- Gd3OSc (space group Pm-3m, #221), (001) plane strained biaxially by +2.4%: HSE06 (remark: not the ground state) electronic DOS in a window of about ±0.2 eV centered on the Fermi energy 0.474 states/eV per atom, spin polarization near EF 22.14 %, max. atomic spin moment ms 7.301 μB, E_strained − E_unstrained 8.034 meV atom⁻¹, average in-plane stress (tensile positive) 2.108 GPa
- CdNaO2Tl (space group C2/m, #12): MVS mh* (harmonic average over directions) 1.202 m₀
- ScLa (space group P-6m2): rSCAN electronic DOS in a window of about ±0.2 eV centered on the Fermi energy 1.879 states/eV per atom, mean magnitude of the group velocity on the Fermi surface 2.466 10⁵ m/s
- YMn2Zn (space group R3m): PBEsol bulk elastic modulus 84 GPa
- CSi (space group Imm2, #44), (001) plane strained biaxially by +3%: r2SCAN unit-cell parameter a 3.160 Å, unit-cell edge length b 5.805 Å, cell parameter along the c axis 5.155 Å, density ρ 2.816 g/cm3, mean NN distance 1.790 Å, shortest bond length from Si to its first coordination sphere 1.921 Å [experiment: unstrained CSi (phase not stated): density 3.2 g/cm³ (fibre)]
- FeRbTe2 (space group C2/c, #15): r²SCAN0 max. atomic spin moment ms 3.742 μB
- Ga5AlP4As2 (space group P3m1), -2% uniaxial strain along [11-20]: HSE06 unit-cell parameter a 3.910 Å, cell parameter along the c axis 19.54 Å, density ρ 4.223 g/cm3, mean NN distance 2.340 Å, shortest bond length from Al to its first coordination sphere 2.389 Å, longest Al–X distance (X = first-shell neighbor) 2.525 Å
- Na2NiSnTe4 (space group I-4, #82): r²SCAN+rVV10 formation energy per atom -0.5 eV per atom
- CFe2Ga2Y (space group P4/mmm, #123): r2SCAN density ρ 7.253 g/cm3, mean NN distance 2.225 Å, unit-cell parameter a 3.829 Å, cell parameter along the c axis 5.498 Å, mean distance d_avg of the 2 nearest atoms from the Fe site 1.914 Å
- CdO2Se2Sr2Zn (space group Cm, #8): HSE06 calculated bandgap 2.8 eV
- MoTa2W3 (space group Amm2, #38): PET-MAD-S 1.6 (machine-learned potential) atomic volume 17 Å³/atom
- CHf2Pb MAX phase: PBEsol lowest ω_opt(Γ) (< 0 if imaginary) 45.00 cm⁻¹
- AgSbSr2 (space group R-3m, #166): PBEsol formation energy per atom -0.7 eV per atom
- Br2Cs (space group C2/m, #12): r2SCAN lowest ω_opt(Γ) (< 0 if imaginary) 16.86 cm⁻¹, ε∞ (isotropic average) 3.435, static refractive index n(0) averaged over directions 1.853
- TaNi2Ga (space group Fm-3m): LDA (remark: without LO-TO splitting) maximum zone-center phonon frequency (no LO-TO splitting) 202 cm⁻¹
- ClK2LiO (space group P4/mmm, #123): LDA atomic volume 20 Å³/atom